Simulation summary

Task: estimate the DFT (PBEsol) result for the planar defect with a translation vector near [0.61 -0.59 0.55] derived from the (2 3 1) anti-phase boundary of shift 1/2[1 -1 1] in RuAl with the CsCl structure (remark: not checked against measurements; it slid to another displacement vector as it relaxed).
Answer: excess energy per unit area of the APB 0.843 J/m^2

Task: estimate the r2SCAN meta-GGA result for the antiphase boundary on (0 0 1) with displacement vector 1/2[1 0 0] in fluorite NiSi2 (remark: not checked against measurements).
Answer: excess energy per unit area of the APB 1.141 J/m^2

Q: What does DFT (PBEsol) give for the planar defect with a translation vector near [0.57 -0.57 0.57] derived from the (1 2 1) anti-phase boundary of shift 1/2[1 -1 1] in ScAl with the CsCl structure (remark: not checked against measurements; it slid to another displacement vector as it relaxed)?
A: The excess energy per unit area of the APB is 0.486 J/m^2.

Task: estimate the DFT (PBEsol) result for the antiphase boundary on (3 1 0) with displacement vector 1/2[1 -1 1] in CsCl-type NiAl (remark: not checked against measurements).
Answer: excess energy per unit area of the APB 1.177 J/m^2

Task: estimate the DFT (PBEsol) result for the antiphase boundary on (1 1 0) with displacement vector 1/2[1 -1 0] in L12 Al3Lu (remark: not checked against measurements).
Answer: excess energy per unit area of the APB 0.633 J/m^2

Task: estimate the r2SCAN meta-GGA result for the a fault with a vector of about [0.6 -0.7 0.5], which began as the Ir-rich antiphase boundary on (2 1 0) with displacement vector 1/2[1 -1 1] in CsCl-type IrAl (remark: not checked against measurements; it slid to another displacement vector as it relaxed).
Answer: antiphase boundary energy at the chemical potential of elemental Al 2.677 J/m^2

Q: What does DFT (PBEsol) give for the Al-rich antiphase boundary on (1 0 1) with displacement vector 1/2[1 -1 0] in L12 Al3Li (remark: not checked against measurements)?
A: The antiphase boundary energy at the chemical potential of elemental Al is 0.123 J/m^2.

Q: What does DFT (PBEsol) give for the antiphase boundary on (0 0 1) with displacement vector 1/2[1 0 0] in fluorite CoSi2 (remark: not checked against measurements)?
A: The excess energy per unit area of the APB is 0.594 J/m^2.

Task: estimate the RPBE result for the antiphase boundary on (0 0 1) with displacement vector 1/2[1 -1 0] in L12 Al3Sc (remark: not checked against measurements).
Answer: excess energy per unit area of the APB 0.285 J/m^2

Task: estimate the RPBE result for the Os-rich antiphase domain boundary on (2 1 0), displacement 1/2[1 -1 1], in CsCl-type OsAl (remark: not checked against measurements).
Answer: antiphase boundary energy at the chemical potential of elemental Al 1.003 J/m^2

Task: estimate the DFT (PBEsol) result for the a fault with a vector of about [0.66 -0.34 0.19], which began as the Al-rich antiphase boundary on (1 1 1) with displacement vector 1/2[1 -1 1] in CsCl-type RhAl (remark: not checked against measurements; it slid to another displacement vector as it relaxed).
Answer: antiphase boundary energy at the chemical potential of elemental Al 0.208 J/m^2

Task: estimate the RPBE result for the W-rich antiphase boundary on (0 0 1) with displacement vector 1/3[0 0 -1] in C11b WSi2 (remark: not checked against measurements).
Answer: antiphase boundary energy at the chemical potential of elemental Si 1.346 J/m^2